Crystal & Symmetry & Method & Result \\
\hline
Ni$_3$Bi$_4$ & No. 12 & MACE-MPA-0 (machine-learned potential) & Hill shear modulus 22.88 GPa; Young's modulus E in the Hill approximation 62.42 GPa; isotropic Poisson ratio (VRH) 0.364; longitudinal acoustic velocity (polycrystalline average) 3.095 km s⁻¹; polycrystalline shear wave velocity 1.433 km s⁻¹; Θ$_D$ (elastic) 172.7 K \\
In$_4$GaAs$_5$ & No. 44 & PET-OMat-S (machine-learned potential) & Hill shear modulus 26.91 GPa; Young's modulus E in the Hill approximation 68.48 GPa; max. Γ phonon freq. (computed cell) 228.3 cm⁻¹; isotropic Poisson ratio (VRH) 0.272; empirically estimated Vickers hardness 4.064 GPa; longitudinal acoustic velocity (polycrystalline average) 4.037 km s⁻¹ \\
CdHg$_3$Zn$_4$Se$_8$ & No. 160 & Stillinger-Weber (force field) & Hill shear modulus 24.28 GPa; Young's modulus E in the Hill approximation 64.10 GPa; c$_{11}$ 103.5 GPa; c$_{12}$ 46.25 GPa; c$_{13}$ 37.74 GPa; c$_{33}$ 87.49 GPa \\
Be$_3$ZnSSe$_3$ & No. 160 & MACE-MPA-0+D3(BJ) (machine-learned potential) & Hill shear modulus 44.59 GPa; Young's modulus E in the Hill approximation 114.4 GPa; c$_{11}$ 157.2 GPa; c$_{12}$ 56.23 GPa; c$_{13}$ 48.77 GPa; c$_{33}$ 168.2 GPa \\